Simulation summary

harmonic transition-state theory on optB88-vdW//rev-vdW-DF2 gives loss of one H atom from adsorbed TaHCl4 to the surface, forming TaCl4* and H*, on Al-terminated Al3Ta(110) (remark: the same calculation in rev-vdW-DF2 missed its lab check on barriers; the program warned about an electronic state) a common logarithm of the rate constant of the back reaction in s⁻¹ per site, at 300 °C and unit coverages of 8.9.